Q: What does optB88-vdW//rev-vdW-DF2 give for CH3C(N)CH2O(a) → CH3C(N)CHO(a) + H(a) on the Cu(111) facet (remark: not checked against measurements)?
A: The Δ_rE for separately adsorbed species is 0.19 eV.

Q: What does HSE06-D3(BJ)//r²SCAN+rVV10 give for the ligand transfer F* + Hhfac → hfac* + HF, which hands hfac to a top Mg atom (originally bonded to 5 F) on (110)-oriented MgF2 surface (1.58 nm² supercell) (remark: not checked against measurements; the product has a lower form)?
A: The overall reaction energy, separated reactants to separated products is 0.15 eV.

Q: What does optB88-vdW//r²SCAN+rVV10 give for the reaction HfCp(NMe2)3 → Hf(C5H5)(NMe2)2* + NMe2* (HfCp(NMe2)3 = (cyclopentadienyl)tris(dimethylamido)hafnium) at a full inhibitor layer of butanal (bound by butanal → C4H7O* + ½ H2; 3.8 per nm²) on bare (0001) face of ruthenium (surface cell area 1.57 nm²) (remark: not checked against measurements)?
A: The reaction energy from the separated reactants to the adsorbed products is 0.96 eV.

Task: estimate the HSE06-D3(BJ)//r²SCAN+rVV10 result for the etch step (*Si)SiCl3 → *SiCl + SiCl2(g) (SiCl2 leaving; once the site has reacted with 2 HCl) on Si(100)-(2×1), with one Cl on each dimer atom (1.18 nm² cell) (remark: r2SCAN+rVV10 missed its lab check on desorption; includes the strain of a crowded layer).
Answer: reaction energy with the separated products as the final state 1.51 eV and desorption energy (E_des) of the gas-phase product 0.54 eV

Q: What does optB88-vdW//rev-vdW-DF2 give for the formation of Mo(HCl)(NH)* from Mo(NH2)Cl* on the Mo/N-terminated (001) surface of β-Mo2N (remark: this method puts whole depositions too far uphill; the program warned about an electronic state)?
A: The Δ_rE for separately adsorbed species is 2.67 eV.

Q: What does r²SCAN+rVV10//rev-vdW-DF2 give for the reaction Ti(CH3CH(CH3)OH)(CH3CH(CH3)O)3(NH)* → Ti(CH3CH(CH3)O)3(NH)* + CH3CH(CH3)OH* on N/Ti-terminated TiN(100) (remark: this method puts whole depositions too far uphill)?
A: The Δ_rE for separately adsorbed species is -0.13 eV.

Task: estimate the optB88-vdW//rev-vdW-DF2 result for CHCHO(a) → CHCO(a) + H(a) on the Mo(111) facet (remark: not checked against measurements).
Answer: Δ_rE for separately adsorbed species -0.28 eV

Q: What does HSE06-D3(BJ)//r²SCAN+rVV10 give for the reaction Ru(tmm)(CO)3 → Ru(tmm)(CO)2* + CO (Ru(tmm)(CO)3 = tricarbonyl(trimethylenemethane)ruthenium) at a full inhibitor layer of acetylacetone (enol) (bound by Hacac + OH* → C5H7O2* + H2O; 3.1 per nm²), less one molecule per cell, on a-Ta2O5 with an OH site density of 4.7 sites/nm² (surface cell area 1.27 nm²) (remark: not checked against measurements; one patch of a glass that a learned potential made; the slab has a lower form)?
A: The reaction energy from the separated reactants to the adsorbed products is 0.35 eV and the overall reaction energy, separated reactants to separated products is 0.53 eV.

Q: What does rev-vdW-DF2 give for the step from cyclo[CCH(O)CHCHCHCH2]* and O* (initial state) to cyclo[CCH(O)CHCHCHCH]* and OH* (final state) on the Rh(211) facet (remark: not checked against measurements)?
A: The Δ_rE for separately adsorbed species is -0.41 eV.

Task: estimate the optB88-vdW//rev-vdW-DF2 result for the elementary step SiClF2* → SiClF* + F* on the Ni-terminated (100) surface of δ-Ni2Si (axes b < a < c) (remark: not checked against measurements).
Answer: Δ_rE for separately adsorbed species 0.81 eV

Q: What does r²SCAN on r²SCAN+rVV10 geometries give for the reaction Ta-N + H2O → Ta-OH + H-N of one molecule with one Ta-N bond in Ta3N5 (amorphous) (avg. over 3 typical bond sites) (remark: the same calculation in r2SCAN+rVV10 missed its lab check on reaction energies; a learned potential made the glass; the search is unsure in glasses with a metal; many such bonds gave no path; at some sites the attacked bond doesn't fully break)?
A: The energy of the product minus that of the free molecule plus the empty glass is -0.53 eV.

Task: estimate the rev-vdW-DF2 result for the TiBr2(a) → TiBr(a) + Br(a) step on the C49-TiSi2(021) slab terminated by Si (bulk cell with a < c < b) (remark: this method puts whole depositions too far uphill).
Answer: Δ_rE for separately adsorbed species -0.33 eV

Q: What does r²SCAN+rVV10//rev-vdW-DF2 give for the surface reaction COOH_ads → CO_ads + OH_ads at the Al-terminated (001) surface of θ-CuAl2 (remark: not checked against measurements)?
A: The Δ_rE for separately adsorbed species is -0.81 eV.

Task: estimate the HSE06-D3(BJ)//r²SCAN+rVV10 result for the reaction Ge (second layer) + Si (top layer) → Ge (top layer) + Si (second layer) (direct exchange between the top two layers; the two bonded atoms swap places directly, with no adatom or vacancy to help) on Si(001)-2x1:H (2.36 nm² supercell) (remark: not checked against measurements; a bare dimer is flat rather than buckled in some state).
Answer: reaction energy ΔE 0.10 eV

Task: estimate the r²SCAN+rVV10//rev-vdW-DF2 result for the Al(C2H5)I2* → Al(C2H5)I* + I* step on the Al-terminated γ-TiAl(110) slab (remark: this method puts whole depositions too far uphill; the slab's lower magnetic state isn't used).
Answer: Δ_rE for separately adsorbed species 0.00 eV

Q: What does optB88-vdW//rev-vdW-DF2 give for the transfer of one CH3CH(CH2)CH3 ligand from adsorbed Rh(CH3CH(CH2)CH3)F3 onto the Al/Rh-terminated RhAl(110) surface to leave adsorbed RhF3 (remark: this method puts whole depositions too far uphill)?
A: The Δ_rE for separately adsorbed species is 1.33 eV.

Task: estimate the rev-vdW-DF2 result for splitting of molecularly adsorbed B2 into 2 B adatoms on Al/Ir-terminated IrAl(110) (remark: not checked against measurements).
Answer: Δ_rE for separately adsorbed species -0.84 eV

Q: What does rev-vdW-DF2//r²SCAN+rVV10 give for the reaction [C4H11O3P]* + Ru(tmm)(CO)3 → [C4H11O3P]Ru(tmm)(CO)2* + CO (Ru(tmm)(CO)3 = tricarbonyl(trimethylenemethane)ruthenium) at a full inhibitor layer of butylphosphonic acid (bound by BuPO3H2 + OH* → PC4H10O3* + H2O; 4.5 per nm²), less one molecule per cell, on hydroxylated m-ZrO2(-111) surface (4.5 bridging OH/nm²) (surface cell area 1.33 nm²) (remark: not checked against measurements; the reference layer relaxed to a lower form)?
A: The reaction energy from the separated reactants to the adsorbed products is 1.60 eV and the overall reaction energy, separated reactants to separated products is 1.82 eV.

Task: estimate the RPBE//rev-vdW-DF2 result for the reaction COH(a) → CO(a) + H(a) on PtSi(011), Si termination, b < a < c axis convention (remark: not checked against measurements; the surface itself rearranges).
Answer: Δ_rE for separately adsorbed species -1.28 eV

Q: What does r²SCAN+rVV10//rev-vdW-DF2 give for the reaction Al(CH3)2* → Al(CH3)* + CH3* on Al/Ni-terminated NiAl(110) precovered with 6.4 CH per nm² (supercell area of 0.94 nm²) (remark: this method puts whole depositions too far uphill; the layer rearranges into a lower form than its reference; the layer has a lower arrangement that the search missed)?
A: The Δ_rE for separately adsorbed species is 0.06 eV.

Q: What does ωB97M-V//r²SCAN+rVV10 give for the reaction O-Zr(NMe2)3* + H → O-Zr(NMe2)2* + HNMe2 (ligand's removal by a hydrogen atom; following O-H* + Zr(NMe2)4 → O-Zr(NMe2)3* + HNMe2; the grafted Zr is bonded to one O and one OH of the surface) on α-cristobalite SiO2(101) with 4.9 single silanols per nm² (1.63 nm² cell) (remark: not checked against measurements; other bonds change too)?
A: The reaction energy ΔE, separated reactants → separated products is -1.21 eV, the energy of the adsorbed products relative to the separated reactants, before desorption is -1.84 eV and the E_des of the gaseous product is 0.63 eV.

Q: What does r²SCAN+rVV10 give for the reaction Si-C + H2O → Si-OH + H-C of one molecule with one Si-C bond in SiCO glass without hydrogen (carbon content 9 at.%, represented by Si42C10O64) (at a representative 1.89 Å Si–C bond, with the attacked Si coordinated by 2 O and 2 C, and the leaving C by 4 Si at 84°, 103° and 112° to that bond) (remark: this method missed its lab check on reaction energies; the glass is a bond-switching model)?
A: The energy of the product minus that of the free molecule plus the empty glass is -0.29 eV.

Task: estimate the rev-vdW-DF2 result for the dissociation of MoO2I* into MoOI* and O* on Si-terminated hexagonal MoSi2(10-11) (remark: this method puts whole depositions too far uphill).
Answer: Δ_rE for separately adsorbed species -0.10 eV

Q: What does optB88-vdW//rev-vdW-DF2 give for the reaction Ni(Cp)* → Ni(cyclo[CCHCHCHCH])* + H* on Si-terminated NiSi2(111) (remark: this method puts whole depositions too far uphill)?
A: The Δ_rE for separately adsorbed species is 0.07 eV.

Task: estimate the optB88-vdW//rev-vdW-DF2 result for CH2OH(ads) → CHOH(ads) + H(ads) on NiSi(111) with mixed Ni/Si termination (remark: not checked against measurements).
Answer: Δ_rE for separately adsorbed species 0.09 eV

Q: What does rev-vdW-DF2//r²SCAN+rVV10 give for the reaction [S]* + HfCp2Cl2 → Cl* + [S]Hf(C5H5)2Cl* (HfCp2Cl2 = dichlorobis(cyclopentadienyl)hafnium) at a full inhibitor layer of butanethiol (bound by BuSH → C4H9* + S* + ½ H2; 2.7 per nm²) on bare (110) face of tungsten (surface cell area 1.48 nm²) (remark: not checked against measurements)?
A: The reaction energy from the separated reactants to the adsorbed products is 0.28 eV.

Task: estimate the rev-vdW-DF2 result for the reaction cyclo[CH(SiI)CHCHCHCH]* → cyclo[CH(Si)CHCHCHCH]* + I* on Si-terminated CoSi2(111) (remark: not checked against measurements).
Answer: Δ_rE for separately adsorbed species -0.36 eV

Q: What does RPBE//rev-vdW-DF2 give for the reaction CH2* → CH* + H* on Si-terminated Mo3Si(110) (remark: not checked against measurements)?
A: The Δ_rE for separately adsorbed species is 0.45 eV.

Q: What does optB88-vdW//r²SCAN+rVV10 give for the reaction Hf(NEtMe)4 → Hf(NEtMe)3* + NEtMe* (with further changes of bonds; Hf(NEtMe)4 = tetrakis(ethylmethylamido)hafnium) on wurtzite CoO(0001) with 5.7 bridging OH per nm² (a model of cobalt's native oxide) (1.40 nm² cell) (remark: not checked against measurements; other bonds change too; this method nearly closes the oxide's gap)?
A: The energy of the adsorbed products relative to the separated reactants, with surface annealing is -2.82 eV.

Task: estimate the ωB97M-V//r²SCAN+rVV10 result for the reaction O-H* + MoOF4 → O-MoOF3* + HF on amorphous WO3 with an OH density of 4.1 nm⁻², as a model of native W oxide (surface cell area 1.46 nm²) (remark: not checked against measurements; one patch of a glass that a learned potential made).
Answer: reaction energy from the separated reactants to the adsorbed products -0.54 eV, overall reaction energy, separated reactants to separated products 0.41 eV, net reaction energy with reactants and products at infinite separation and the surface annealed -0.16 eV and product desorption energy 0.95 eV

Q: What does RPBE//rev-vdW-DF2 give for AlBrCl2(ads) → AlBrCl(ads) + Cl(ads) on Al3Sc(111) with mixed Al/Sc termination (remark: this method puts whole depositions too far uphill)?
A: The Δ_rE for separately adsorbed species is -0.13 eV.

Task: estimate the optB88-vdW//rev-vdW-DF2 result for the reaction W(OH)* → WO* + H* on Si-terminated tetragonal WSi2(112) (remark: this method puts whole depositions too far uphill).
Answer: Δ_rE for separately adsorbed species -0.50 eV